Q: What does r2SCAN+rVV10 give for the reaction Si-O + H2S → Si-SH + H-O of one molecule with one Si-O bond in amorphous organosilicate dielectric (SiCOH) averaging 0.67 methyl groups per silicon atom (simulated as Si27C18O45H54) (one 1.64 Å bond chosen for a low-energy final state, first coordination shell 3 O + 1 C around the attacked Si and 2 Si around the leaving O, whose bond angle is 134°) (remark: barely checked against measurements; the glass is a bond-switching model; probably about 0.2 eV too low, to judge by coupled cluster on molecules)?
A: The E_a (from the molecule's lowest state next to the bond) is 2.02 eV.

Task: estimate the ωB97M-V//ωB97X-D3(BJ) result for gaseous CH2FO (name: fluoromethoxy radical).
Answer: energy change of the cation on relaxation from the neutral geometry (with rearrangement) -5.15 eV and E(anion//anion) − E(anion//neutral) -0.34 eV

Task: estimate the rev-vdW-DF2 result for the H-transfer step CH3OH(ad) + hfac(ad) → CH3O(ad) + hfacH(ad) on the (111) facet of Rh (Hhfac: hexafluoroacetylacetone (enol), hfac: hexafluoroacetylacetonate) (remark: this method missed its lab check; a lower minimum lies just before the saddle; no saddle was found on the path).
Answer: activation energy along the proposed path, from separately adsorbed reactants 0.11 eV

Task: estimate the binary-encounter-Bethe (BEB) theory on Hartree-Fock orbitals with an ωB97M-V threshold result for gaseous Si(OMe)2(OiPr) (name: isopropoxodimethoxosilicon) (remark: not checked against measurements).
Answer: electron collisional ionisation rate coefficient in a Maxwellian plasma with kT_e = 2 eV 4.8e-16 m³/s, electron collisional ionisation rate coefficient in a Maxwellian plasma with kT_e = 3 eV 3.3e-15 m³/s, electron collisional ionisation rate coefficient in a Maxwellian plasma with kT_e = 5 eV 2.1e-14 m³/s and electron collisional ionisation rate coefficient in a Maxwellian plasma with kT_e = 10 eV 1.2e-13 m³/s

Task: estimate the r2SCAN ΔSCF on r2SCAN+rVV10 geometries result for an O atom (bonded to C, and to Hf of the surface; accepting an H bond from O) of intact adsorbed hexafluoroacetylacetone (enol) on HfO2 (amorphous, 6.7 surface OH per nm²) (surface concentration Γ = 0.84 nm⁻²) (remark: its lab check passed, but had no case like this; one small patch, and a learned potential made the glass; at best metastable, as a reacted form is lower; a bond of the surface opens).
Answer: O 1s binding energy (referenced to the vacuum level of the adsorbate-free surface, calibrated to one measured line) 536.63 eV, O 1s BE shift from the substrate signal 2.29 eV, initial-state contribution to the O 1s core-level shift relative to the substrate peak 1.45 eV and final-state term of ΔE_B(O 1s) relative to the substrate peak 0.84 eV

Task: estimate the r2SCAN meta-GGA result for slip by 1/3[1-100] on the (0001) plane in AlN in P63mc (glide-set plane, p-type with a carrier density of 10×10²⁰ cm^-3).
Answer: slip vector magnitude 1.794 Å

Task: estimate the r2SCAN + Landauer transport result for Mn solute at the fcc Cu Σ3 (111)[1-10] STGB (coherent twin) (replacing Cu, 3.01 solute atoms per nm²) (remark: this method missed its lab check on pure metals' clean boundaries; the solute hardly binds there; the solute's site lies off the boundary plane; what a magnetic solute adds depends strongly on the functional; may not be converged).
Answer: solute-induced increase in specific grain boundary resistance 0.0927 fΩ m², areal resistance 0.118 fΩ m², average probability of electron reflection 11.6 % and Landauer conductance per unit area 0.9862 ×10¹⁵ S/m²

Q: What does r2SCAN+rVV10//rev-vdW-DF2 give for Zn adatom overlayer on W(110) (in-plane cell area 1.14 nm²) (remark: not checked against measurements)?
A: The average adsorption energy per adsorbate at a coverage of 0.9 nm⁻² (negative if bound) is -1.99 eV, the average adsorption energy per adsorbate at a coverage of 14.1 nm⁻² (negative if bound) is -2.52 eV, the average adsorption energy per adsorbate at a coverage of 17.6 nm⁻² (negative if bound) is -2.27 eV and the average adsorption energy per adsorbate at a coverage of 18.4 nm⁻² (negative if bound) is -2.22 eV.

Q: What does rev-vdW-DF2 give for the conversion of surface-bound SiH4 to surface-bound SiH3 and one H adatom on Ru(0001) with acac preadsorbed at an areal density of 1.9 nm⁻² (1.59 nm² cell, acac: acetylacetonate) (remark: this method missed its lab check on clean surfaces' barriers)?
A: The apparent activation energy relative to the gas-phase reactant is -2.50 eV.

Q: What does RPBE//rev-vdW-DF2 give for *CHCHC → *CHC + *CH on the Si-terminated (110) facet of Mo3Si?
A: The forward barrier E_a,fwd, referenced to the adsorbed reactant is 1.73 eV.

Task: estimate the r2SCAN + T-matrix and Boltzmann transport result for a substitutional scandium impurity in diamond cubic Si in Fd-3m (-1 charge state, 1 × 10²⁰ defects per cm³, excluding phonon scattering by free carriers) (remark: this method missed its lab check on dopants that give free carriers; its structure depends on the supercell's size).
Answer: mean defect scattering rate of 1 THz phonons 0.61 ns⁻¹, mean defect scattering rate of 1.5 THz phonons 4.2 ns⁻¹, mean defect scattering rate of 2 THz phonons 60 ns⁻¹, mean defect scattering rate of 3 THz phonons 140 ns⁻¹, mean defect scattering rate of 4 THz phonons 230 ns⁻¹ and mean defect scattering rate of 6 THz phonons 130 ns⁻¹

Task: estimate the r2SCAN+rVV10 result for a free-standing (110)-cut membrane of rutile-structured TiO2 (P42/mnm) comprising 4 cationic layers (2×1 supercell, 4 HF adsorbed on each surface per 38 Å² cell) (remark: not checked against measurements).
Answer: surface relaxation of the metal-layer spacing d_1,2 compared with the bulk crystal (first layer outermost, mean of both surfaces) 1.2 % and surface relaxation of the metal-layer spacing d_2,3 compared with the bulk crystal (first layer outermost, mean of both surfaces) -0.3 %

Q: What does RPBE give for a C dangling bond (backed by three Si, a C adatom over a second-layer C) near the interface of SiO2 on the polar faces of 4H-SiC (0.5 Å into the amorphous SiO2 from interface 1, the Si face, (0001), of 4H-SiC against SiO2, total charge 0, reaction: C• + H2 → C-H + H) (remark: one path at one site in one model; the released atom ends up bonded, not free; the same calculation in HSE06 missed its lab check)?
A: The forward activation energy is 0.52 eV, the reverse barrier is 2.37 eV and the ΔE = E_final − E_initial is -1.85 eV.

Q: What does r2SCAN+rVV10 give for a metal-ferroelectric-metal stack of (001)-oriented P4mm PbTiO3 and Al(001) electrodes at zero bias (17 cation planes thick, ending in PbO, fcc Al strained to fit the film, abrupt single-domain model) (remark: this method missed its lab check; sensitive to the k-mesh; a band edge is near the Fermi level in r2SCAN+rVV10, so carriers may spill into the film; includes any change in the interface's bonding)?
A: The Φ_n(P away from electrode) − Φ_n(P toward electrode) is 0.40 eV, the Φ_n(P away from electrode) − Φ_n(P toward electrode), scaled to a thick film is 0.42 eV and the λ_eff is 0.020 Å.

Task: estimate the r2SCAN meta-GGA result for an O atom (bonded to 2 In, 1 Ga and 1 Zn at 1.91 to 2.60 Å) in InGaZnO4 in the amorphous phase (non-defective cell, melt-quench realization 7) (remark: such values missed their lab check; a learned potential made the glass).
Answer: ¹⁷O quadrupolar coupling constant C_Q -1.95 MHz and electric-field-gradient (EFG) asymmetry η 0.85

Task: estimate the HSE06 hybrid DFT result for near-interface N vacancy in Si3N4/Si(111) (5.1 Å from interface 2 in a-Si3N4, coordinated by 3 Si) (remark: one site in one model; this method missed its lab check).
Answer: isotropic hyperfine coupling constant A_iso of the 29Si nucleus with the most spin density, charge state 0 -683.7 MHz

Q: What does r2SCAN + Landauer transport give for the Σ51 (551)[1-10] symmetric tilt grain boundary in rock-salt HfN (remark: this method missed its lab check on pure metals' clean boundaries; a lower structure may exist; may not be converged)?
A: The areal resistance is 0.852 fΩ m², the average probability of electron reflection is 49.6 % and the Landauer conductance per unit area is 0.5824 ×10¹⁵ S/m².

Task: estimate the B3LYP-D4/C-PCM result for the third transition state in the aqueous oxidation of the Si-Ge bond of Si(OH)3-GeH3 (a cluster model of SiGe) by peracetic acid (3 further explicit waters, etchant at 1 mol/L, multistep oxidation; at this point: Ge-O forms, Si-Ge breaks, O-O breaks and H transfer).
Answer: Si–Ge(leaving group) distance 2.477 Å and magnitude of the imaginary frequency ν‡ 449 cm-1

Task: estimate the scalar-relativistic r2SCAN result for an isolated pair of neutral Be and Rh atoms (lowest electronic state found, the interaction energy over the bare nuclei's repulsion) (remark: not checked against measurements).
Answer: screening function of the repulsive pair potential at 0.125 Å 0.401, screening function of the repulsive pair potential at 0.15 Å 0.348, screening function of the repulsive pair potential at 0.2 Å 0.273, screening function of the repulsive pair potential at 0.25 Å 0.221, screening function of the repulsive pair potential at 0.3 Å 0.177 and screening function of the repulsive pair potential at 0.35 Å 0.141

Q: What does rev-vdW-DF2 give for CH3CHCH* → CH3CCH* + H* on Co(0001) (remark: this method missed its lab check)?
A: The forward barrier E_a,fwd, referenced to the adsorbed reactant is 0.19 eV.

Task: estimate the ωB97M-V//PBE0-D3(BJ) result for gaseous RuHF4.
Answer: multiplicity of the most stable spin state 4

Q: What does transition-state theory on rev-vdW-DF2 on r2SCAN+rVV10 geometries give for one NH3 molecule in amorphous SiBCN (hydrogen content 8 at.%, cell composition Si28B24N54C8H10) (remark: not checked against measurements; the glass is a bond-switching model; may hold only below about 10^-8 Pa; for the intact gas, which may also react with the glass; uncertain by an order of magnitude or more; a real film may be far more permeable; in some cells the gas only turns or shifts at the saddle, or the barrier is only a lower bound for its path, or a lower path may be missing, or counted from a lower form of the glass)?
A: The log10 P (P in mol m⁻¹ s⁻¹ Pa⁻¹, dilute gas, 25 °C, median of 5 cells) is -29.1.

Q: What does LAK ΔSCF on r2SCAN geometries give for a Zn atom (neighbours O at 1.94, 1.97, 2.15 and 2.43 Å; H at 1.66 Å; nearest metal Zn at 2.97 Å; 1.66 Å from the defect) at an O vacancy holding one H (charge -1; as H on metal; the missing O was bonded to 1 In, 1 Ga and 1 Zn; nearest metals In at 2.0 Å, Zn at 2.1 Å, Ga at 2.6 Å, Ga at 3.2 Å and Zn at 3.5 Å) in non-crystalline In–Ga–Zn oxide with [In]:[Ga]:[Zn] = 1:2:1 (remark: not checked against measurements; a learned potential made the glass; metals trap two of the electrons, and in HSE06 such forms are almost never as stable as charge +1; includes a lasting rearrangement of the glass; without the cell's charged background, about 0.2 eV higher per unit of positive charge)?
A: The Zn 2p core-level binding energy shift relative to the Zn average in the defect-free film is 0.21 eV.

Task: estimate the ωB97M-V//PBE0-D3(BJ) result for the gas-phase reaction SbH2(nPr) → SbH + C3H8 (remark: not checked against measurements).
Answer: enthalpy change of the reaction at 298 K 63.2 kJ/mol, Gibbs free energy of reaction at 298 K and 1 bar 23 kJ/mol, Gibbs free energy of reaction at 500 K and 1 bar -5 kJ/mol and Gibbs free energy of reaction at 700 K and 1 bar -33 kJ/mol